Simulation summary

With PBEsol on HSE06 geometries, we obtain for an Y_Zr center in ordered Hf0.5Zr0.5O2 (#7) (polar orthorhombic phase, Hf and Zr in alternate (001) planes, charge +1, spin 1, about C1 symmetry, nucleus: Zr with 7 O at 2.08 to 2.19 Å, 2.13 Å from the atom with the most spin) (remark: a lower, rearranged state exists) a quadrupolar coupling constant of ⁹¹Zr of 8.50 MHz and a ∫(ρ↑ − ρ↓) dV over the atom's Voronoi cell of -0.017 electrons.
With PBEsol on HSE06 geometries, we obtain for Ge on Zr's site next to Sc on Zr's site in monoclinic ZrO2 (P21/c) (charge 0, spin 1/2, about C1 symmetry, nucleus: Zr with 7 O at 2.08 to 2.22 Å, 3.17 Å from the atom with the most spin) (remark: a lower, rearranged state exists) a quadrupolar coupling constant of ⁹¹Zr of -24.8 MHz and a ∫(ρ↑ − ρ↓) dV over the atom's Voronoi cell of -0.004 electrons.